First-principles data

PBEsol+D3 run on InGaTe2, sheet, two layers, turned 180°, Te over a hollow (remark: doubtful) finished: ionization energy = 4.9 eV
HSE06@PBE run on ordered In0.5Ga0.5S, nanosheet (remark: doubtful) finished: ionization energy = 6.7 eV
r²SCAN run on tin(IV) sulfide (SnS2), nanosheet, bilayer, one layer rotated by 180°, S over deeper-lying S finished: ionization energy = 7.0 eV
RPBE run on PtSSe, sheet (remark: doubtful) finished: ionization energy = 5.5 eV
vdW-DF run on MoSeTe, nanosheet, bilayer, one layer rotated by 180°, Te directly above Mo (remark: doubtful) finished: ionization energy = 5.7 eV
PBE+D3(BJ) run on platinum(IV) sulfide (PtS2), nanosheet, bilayer, 0° twist, S atop S finished: ionization energy = 6.0 eV
HSE06@PBE run on InS, sheet, two layers, parallel, S over S finished: ionization energy = 6.7 eV
PBE+D3 run on gallium(II) telluride (GaTe), nanosheet, parallel bilayer, Te-on-Ga stacking finished: ionization energy = 4.9 eV
HSE06@PBE run on gallium monosulfide (GaS), nanosheet, bilayer, one layer rotated by 180°, S directly above Ga finished: ionization energy = 6.5 eV
r2SCAN+rVV10 run on molybdenum(IV) telluride (MoTe2), nanosheet, 2L, θ = 180°, Te atop Te finished: ionization energy = 5.1 eV
PBE0@PBE run on Bi2Se2Te, nanosheet, parallel bilayer, Se-on-Bi stacking finished: ionization energy = 6.1 eV
LDA run on WSSe, nanosheet, bilayer, one layer rotated by 180°, Se directly above W (remark: doubtful) finished: ionization energy = 5.7 eV